DFT results

Formula	Functional	Remark	Common logarithm of the desorption rate coefficient k_des in s⁻¹ at 200 °C	Common logarithm of the desorption rate coefficient k_des in s⁻¹ at 300 °C	Common logarithm of the desorption rate coefficient k_des in s⁻¹ at 400 °C
AlH3(N(CH3)3) adsorbed on Al-terminated θ-CuAl2(001)	detailed balance with unit sticking on RPBE//rev-vdW-DF2	the same calculation in rev-vdW-DF2 missed its lab check on binding energies	7.4	9.2	10.4
WOI/W(110) adsorption system	detailed balance with unit sticking on r2SCAN+rVV10//rev-vdW-DF2	the same calculation in rev-vdW-DF2 missed its lab check on binding energies	-55.2	-42.3	-33.3
Al(N(CH3)2)3 adsorbed on Al/Sc-terminated Al3Sc(111)	detailed balance with unit sticking on r2SCAN+rVV10//rev-vdW-DF2	the same calculation in rev-vdW-DF2 missed its lab check on binding energies	-3.4	0.4	3.0
cyclopentadiene adsorbed on Ir(111)	detailed balance with unit sticking on optB88-vdW//rev-vdW-DF2	the same calculation in rev-vdW-DF2 missed its lab check on binding energies	-5.7	-1.5	1.4
cyclic C(CH2CH3)CH2CH2CH2CH adsorbed on the Ru(10-11) surface	detailed balance with unit sticking on optB88-vdW//rev-vdW-DF2	the same calculation in rev-vdW-DF2 missed its lab check on binding energies	-0.1	3.1	5.3
MoOCl2 adsorbed on Mo(321)	detailed balance with unit sticking on rev-vdW-DF2	this method missed its lab check on binding energies; some starts fell apart, so it may be short-lived	-47.5	-36.0	-27.9
SiBr3Cl adsorbed on Mo/Si-terminated tetragonal MoSi2(110)	detailed balance with unit sticking on optB88-vdW//rev-vdW-DF2	the same calculation in rev-vdW-DF2 missed its lab check on binding energies	-9.2	-4.7	-1.6
SiO adsorbed on the (100) facet of RuAl with Al as the terminating layer	detailed balance with unit sticking on rev-vdW-DF2	this method missed its lab check on binding energies	-9.4	-4.9	-1.7